Simulation summary

amorphous InGaZnO4 of low density (5.24 g/cm³), 24 Ga atoms, defect-free, quenched sample 5
functional: r2SCAN with semicore states
remark: such values missed their lab check; a learned potential made the glass
mean absolute ⁷¹Ga NQCC (C_Q) over all Ga nuclei: 16.1 MHz
average absolute ⁷¹Ga NQCC (C_Q) across the 23 sites bonded to 4 O atoms: 16.3 MHz

amorphous mixed oxide of indium, gallium and zinc in the atomic proportions 2:2:1, 28 Ga atoms, melt-quench model no. 3, without defects
functional: r2SCAN with semicore states
remark: such values missed their lab check; a learned potential made the glass
mean absolute ⁷¹Ga NQCC (C_Q) over all Ga nuclei: 18.6 MHz
average absolute ⁷¹Ga NQCC (C_Q) across the 18 sites bonded to 4 O atoms: 19.6 MHz
average absolute ⁷¹Ga NQCC (C_Q) across the 10 sites bonded to 5 O atoms: 16.8 MHz

amorphous mixed oxide of indium, gallium and zinc in the atomic proportions 4:2:3, 16 Ga atoms, melt-quench model no. 1, without defects
functional: r2SCAN with semicore states
remark: such values missed their lab check; a learned potential made the glass
mean absolute ⁷¹Ga NQCC (C_Q) over all Ga nuclei: 15.1 MHz
average absolute ⁷¹Ga NQCC (C_Q) across the 9 sites bonded to 4 O atoms: 14.9 MHz
average absolute ⁷¹Ga NQCC (C_Q) across the 7 sites bonded to 5 O atoms: 15.4 MHz

amorphous mixed oxide of indium, gallium and zinc in the atomic proportions 2:1:2, 14 Ga atoms, melt-quench model no. 1, without defects
functional: r²SCAN
remark: such values missed their lab check; a learned potential made the glass
mean absolute ⁷¹Ga NQCC (C_Q) over all Ga nuclei: 15.6 MHz
average absolute ⁷¹Ga NQCC (C_Q) across the 9 sites bonded to 4 O atoms: 14.8 MHz
average absolute ⁷¹Ga NQCC (C_Q) across the 5 sites bonded to 5 O atoms: 16.8 MHz

amorphous mixed oxide of indium, gallium and zinc in the atomic proportions 1:4:1, 48 Ga atoms, melt-quench model no. 2, without defects
functional: HSE06 on r2SCAN geometries
remark: such values missed their lab check; a learned potential made the glass
mean absolute ⁷¹Ga NQCC (C_Q) over all Ga nuclei: 16.6 MHz
average absolute ⁷¹Ga NQCC (C_Q) across the 28 sites bonded to 4 O atoms: 17.8 MHz
average absolute ⁷¹Ga NQCC (C_Q) across the 16 sites bonded to 5 O atoms: 15.1 MHz
average absolute ⁷¹Ga NQCC (C_Q) across the 4 sites bonded to 6 O atoms: 13.5 MHz

amorphous mixed oxide of indium, gallium and zinc in the atomic proportions 1:2:1, 36 Ga atoms, melt-quench model no. 1, without defects
functional: HSE06 on r2SCAN geometries
remark: such values missed their lab check; a learned potential made the glass
mean absolute ⁷¹Ga NQCC (C_Q) over all Ga nuclei: 17.6 MHz
average absolute ⁷¹Ga NQCC (C_Q) across the 18 sites bonded to 4 O atoms: 19.5 MHz
average absolute ⁷¹Ga NQCC (C_Q) across the 17 sites bonded to 5 O atoms: 15.4 MHz

amorphous mixed oxide of indium, gallium and zinc in the atomic proportions 3:1:2, 12 Ga atoms, melt-quench model no. 4, without defects
functional: r2SCAN with semicore states
remark: such values missed their lab check; a learned potential made the glass
mean absolute ⁷¹Ga NQCC (C_Q) over all Ga nuclei: 17.8 MHz
average absolute ⁷¹Ga NQCC (C_Q) across the 9 sites bonded to 4 O atoms: 16.8 MHz
average absolute ⁷¹Ga NQCC (C_Q) across the 3 sites bonded to 5 O atoms: 20.6 MHz

amorphous mixed oxide of indium, gallium and zinc in the atomic proportions 3:1:1, 14 Ga atoms, melt-quench model no. 1, without defects
functional: r2SCAN with semicore states
remark: such values missed their lab check; a learned potential made the glass
mean absolute ⁷¹Ga NQCC (C_Q) over all Ga nuclei: 18.3 MHz
average absolute ⁷¹Ga NQCC (C_Q) across the 6 sites bonded to 4 O atoms: 17.5 MHz
average absolute ⁷¹Ga NQCC (C_Q) across the 7 sites bonded to 5 O atoms: 17.8 MHz